{"compound": "monoclinic InAt₃", "space_group": "C2/m", "method": "PET-MAD-S 1.6+D3(BJ) (machine-learned potential)", "formation energy [eV per atom]": -0.64}
{"compound": "K2Sc2Bi2Se", "space_group": "I4/mmm", "system": "Cl substituting for Se, 1 in 5", "method": "HSE06", "remark": "doubtful: it includes the strain energy of another functional's geometry", "substitution energy [eV]": 0.25}
{"compound": "tetragonal WRuNi₂", "space_group": "P4/mmm", "method": "HISS", "density of states within about 0.4 eV of the Fermi level [states/eV per atom]": 0.491}
{"compound": "orthorhombic ditantalum silicide (Ta₂Si)", "space_group": "Pnma", "system": "neutral Si vacancy (VSi), 24-atom cell, Si-rich", "method": "PBEsol", "formation energy [eV]": 3.65}
{"compound": "LiBa2RuO6", "space_group": "Fm-3m", "method": "HSE06", "density of states within about 0.2 eV of the Fermi level [states/eV per atom]": 0.316, "spin polarisation near the Fermi level [%]": 100, "largest spin moment on one atom [μB]": 0.698}
{"compound": "Zr3NbBi", "system": "(001) film, about 11 Å thick (on the ordered crystal's own axes)", "method": "rMS-RPBEl", "work function [eV]": 3.98}
{"compound": "copper(III) fluoride (CuF₃)", "system": "substitutional O on the F site (OF) in a sheet, 1 in 24", "method": "PBEsol", "remark": "doubtful", "ionization potential [eV]": 9.14}
{"compound": "CeYRh2P2", "space_group": "Pc", "method": "r2SCAN", "density of states within about 0.4 eV of the Fermi level [states/eV per atom]": 1.306, "energy of mixing from YRhP and CeRhP in the I41md structure [meV/atom]": 2.130}
{"compound": "tetragonal ordered YAs₀.₂Sb₀.₈(100) surface", "space_group": "I4/mmm", "system": "8.6 Å film", "method": "r2SCAN", "density of states within about 0.2 eV of the Fermi level [states/eV per atom]": 0.153}
{"compound": "tetragonal Rh₈Co", "space_group": "I4/mmm", "method": "PBEsol+DMFT", "remark": "not the ground state", "largest lasting moment of a d shell in the paramagnet [μB]": 0.795, "largest instantaneous moment of a d shell [μB]": 1.714, "mass enhancement of the quasiparticles": 1.401}
{"compound": "2H-copper aluminum oxide", "system": "substitutional Zr on the Cu site (ZrCu), 1 in 8", "method": "PBEsol", "net spin moment of the cell [μB]": 1.049, "largest spin moment on one atom [μB]": 0.212}
{"compound": "monoclinic InGa₅P₂As₄", "space_group": "Cm", "method": "HSE06", "calculated widest gap near the Fermi level [eV]": 1.397, "calculated gap between filled and empty levels [eV]": 1.397}
{"compound": "orthorhombic Zr₂Ru₃PdSi₃(010) surface", "space_group": "Amm2", "system": "5.4 Å film", "method": "PBEsol", "calculated band gap [eV]": 0.00}
{"compound": "Na2YTlBr6", "space_group": "R3", "system": "Pb substituting for Tl, 1 in 4", "method": "r²SCAN+rVV10", "net spin moment of the cell [μB]": 1, "largest spin moment on one atom [μB]": 0.405}
{"compound": "trigonal ordered AlP₀.₇₅As₀.₂₅(112̄0) surface", "space_group": "P3m1", "system": "5.8 Å film", "method": "r2SCAN", "electron affinity [eV]": 4.36}
{"compound": "CaPS₃", "system": "neutral P vacancy (VP) in a sheet, 40-atom cell", "method": "HSE06", "calculated widest gap near the Fermi level [eV]": 1.558, "calculated gap between filled and empty levels [eV]": 1.370, "net spin moment of the cell [μB]": 1, "largest spin moment on one atom [μB]": 0.192}
{"compound": "hexagonal ordered Na₀.₅Li₀.₅O(112̄0) surface", "space_group": "P6₃/mmc", "system": "6.6 Å film", "method": "HSE06", "ionization potential [eV]": 4.65}
{"compound": "Mg3Ag2Al7", "space_group": "R-3m", "system": "Sn substituting for Al (7-fold site), 1 in 28", "method": "HSEsol", "remark": "doubtful", "density of states within about 0.4 eV of the Fermi level [states/eV per atom]": 0.274}
{"compound": "BaLaAu₄", "system": "thin (112̄0)-oriented layer, about 7 Å thick (on the ordered crystal's own axes)", "method": "mTASK", "calculated band gap [eV]": 0.00}
{"compound": "rhombohedral BiNiF₆", "space_group": "R3̄", "system": "substitutional Cd on the Ni site (CdNi), 1 in 4", "method": "r²SCAN+SOC", "remark": "doubtful: the cells may differ in a second way, such as a distortion that only some of them made, so their differences needn't come from the stated change", "net spin moment of the cell [μB]": 2.004, "largest spin moment on one atom [μB]": 0.883}
{"compound": "orthorhombic WTiO₄(110) surface", "space_group": "Pmc2₁", "system": "7.2 Å film", "method": "r2SCAN", "electron affinity [eV]": 4.35}
{"compound": "monoclinic SrTi₂O₅", "space_group": "C2", "system": "neutral Ti vacancy (VTi) (site 3 of 3), 48-atom cell, from the pure elements", "method": "r2SCAN", "remark": "doubtful: the cell isn't fully relaxed", "formation energy [eV]": 14.55}
{"compound": "monoclinic Ga₅AlN₅As", "space_group": "Cm", "system": "substitutional P on the N site (PN) (site 3 of 5), 1 in 15", "method": "SevenNet-l3i5 (machine-learned potential)", "substitution energy [eV]": 1.56}
{"compound": "monoclinic ordered AgGaSe₁.₅Te₀.₅", "space_group": "C2", "system": "substitutional Ge on the Ga site (GeGa), 1 in 8", "method": "PBEsol", "calculated gap between filled and empty levels [eV]": 0.000}
{"compound": "orthorhombic WTiC₂", "space_group": "Pmm2", "system": "neutral C vacancy (VC) (next to 4 Ti and 2 W), 32-atom cell, from the pure elements", "method": "BEEF-vdW", "remark": "doubtful: it includes the strain energy of another functional's geometry", "formation energy [eV]": 0.36}
{"compound": "tetragonal Rb₂MgCl₂Br₂", "space_group": "I4/mmm", "method": "PET-MAD-S 1.6 (machine-learned potential)", "formation energy [eV per atom]": -2.16}
{"compound": "Au5Sn", "space_group": "R32", "method": "LDA", "density of states within about 0.4 eV of the Fermi level [states/eV per atom]": 0.278}
{"compound": "orthorhombic Sc₅AsSe₄(100) surface", "space_group": "Immm", "system": "5.7 Å film", "method": "PBEsol", "work function [eV]": 3.26}
{"compound": "MnCo2Si", "space_group": "P4/mmm", "system": "neutral Si vacancy, 32-atom cell", "method": "r²SCAN+rVV10", "density of states within about 0.4 eV of the Fermi level [states/eV per atom]": 0.477, "net spin moment of the cell [μB]": 36.05, "largest spin moment on one atom [μB]": 3.075}
{"compound": "cubic Bi₂Pd(110) surface", "space_group": "Fm3̄m", "system": "14.3 Å film", "method": "HSE06", "remark": "doubtful", "density of states within about 0.2 eV of the Fermi level [states/eV per atom]": 0.469}
{"compound": "Ti2HfNb2C5", "space_group": "R3m", "system": "neutral Hf vacancy, 40-atom cell", "method": "r²SCAN+SOC", "density of states within about 0.4 eV of the Fermi level [states/eV per atom]": 0.263}
{"compound": "Sr3AgIn", "system": "(001) film, about 11 Å thick ({110} on the underlying tetragonal axes), with Tl for the outermost In", "method": "PBEsol", "remark": "doubtful", "density of states within about 0.2 eV of the Fermi level [states/eV per atom]": 1.002}